trigonal Be₃ZnCd₂Se₃Te₃ in P31m by DFT-PBEsol => lattice parameter along the a axis 7.030 angstrom, cell parameter along the c axis 6.713 angstrom, density ρ 5.415 g/cm³, average nearest-neighbor distance ⟨dNN⟩ 2.365 angstrom, shortest interatomic distance d_min 2.220 angstrom
trigonal W₂TiMoTe₈ in P3m1 by r2SCAN+rVV10 => lattice parameter along the a axis 3.587 angstrom, cell parameter along the c axis 28.26 angstrom
HfPd6Al in P4/mmm, Ta substituting for Hf, 1 in 4 by DFT-r2SCAN => lattice parameter along the a axis 3.938 angstrom, cell parameter along the c axis 7.774 angstrom, doped-site bond distance d_avg, averaged over the 12 nearest neighbours 2.764 angstrom, volume change per atom -0.568 %
CaB2N4H16 in C2/m, Cd substituting for B, 1 in 6 by r2SCAN+D3(BJ) => lattice parameter along the a axis 10.24 angstrom, cell parameter along the b axis 8.711 angstrom, cell parameter along the c axis 4.606 angstrom, doped-site bond distance d_avg, averaged over the 4 nearest neighbours 1.788 angstrom, volume change per atom 6.821 %
tetragonal ordered CaPt₂Ga₁.₅Al₀.₅ in P4̄m2 by DFT-r2SCAN => lattice parameter along the a axis 4.112 angstrom, cell parameter along the c axis 10.94 angstrom
triclinic In₃B₂As₄Sb in P1 by DFT-r2SCAN => lattice parameter along the a axis 3.964 angstrom, cell parameter along the b axis 5.649 angstrom, cell parameter along the c axis 10.74 angstrom
W2Rh9Ga in P4/mmm, Si substituting for Ga, 1 in 4 by DFT-r2SCAN => lattice parameter along the a axis 3.822 angstrom, cell parameter along the c axis 11.47 angstrom, doped-site bond distance d_avg, averaged over the 12 nearest neighbours 2.693 angstrom, volume change per atom -0.294 %
LaIrGe, (001) film, about 10 Å thick (on the ordered crystal's own axes) by DFT-PBEsol => lattice parameter along the a axis 6.458 angstrom, cell parameter along the b axis 6.458 angstrom, average nearest-neighbor distance ⟨dNN⟩ 2.543 angstrom, distance between the outermost atomic planes 8.322 angstrom
tetragonal ordered ZrIn₀.₅Al₀.₅ in I4̄m2 by DFT-r2SCAN => lattice parameter along the a axis 4.167 angstrom, cell parameter along the c axis 9.719 angstrom
La3NOS2 in C2/m, Br substituting for S (6-fold site), 1 in 8 by DFT-r2SCAN => lattice parameter along the a axis 15.87 angstrom, cell parameter along the b axis 4.096 angstrom, cell parameter along the c axis 10.09 angstrom, volume change per atom 0.488 %
WMo3Se4Te4 in Pmm2, Fe substituting for Mo (site 3 of 3), 1 in 6 by r2SCAN+rVV10 => lattice parameter along the a axis 3.415 angstrom, cell parameter along the b axis 13.59 angstrom, cell parameter along the c axis 5.970 angstrom, doped-site bond distance d_avg, averaged over the 6 nearest neighbours 2.532 angstrom, volume change per atom -0.835 %
hexagonal Hf₄C₂AsSe in P6̄m2 by DFT-r2SCAN => lattice parameter along the a axis 3.432 angstrom, cell parameter along the c axis 12.41 angstrom, density ρ 11.70 g/cm³, average nearest-neighbor distance ⟨dNN⟩ 2.422 angstrom, shortest interatomic distance d_min 2.305 angstrom